- NaNbO3 [R3c]: PBE formation enthalpy -2.50 eV/atom; vs experimental value: NaNbO3 (Pbcm): formation enthalpy -1315.9 kJ/mol, or -2.7277 eV/atom (298 K)
- ordered In0.8Al0.2As [Cm]: PET-OMat-S (machine-learned potential) (remark: without LO-TO splitting) top zone-centre optical mode 321 cm-1
- WMoS2Te2 [P3m1], neutral Mo-on-Te antisite (next to 3 Mo), 24-atom cell: rev-vdW-DF2 total magnetization of the cell 2.003 μ_B, highest spin magnetic moment among all atomic sites 1.319 μ_B
- (0001)-oriented trigonal tellurium surface, 4.0 Å film: PBE electron work function 4.15 eV; vs experimental value: Te (hexagonal, P3121): work function 4.95 eV